optB88-vdW//r2SCAN+rVV10 run on amorphous SiO2 with 4.1 OH per nm², bis(cyclopentadienyl)cobalt adsorbed on a full inhibitor layer of (dimethylamino)trimethylsilane (bound by SiMe3(NMe2) + H* → SiC3H9* + C2H7N; 2.8 per nm²), 1.45 nm² cell (remark: not checked against measurements; one patch of a glass that a learned potential made; the slab has a lower form) finished: molecular ΔE_ads (negative for binding) = -0.71 eV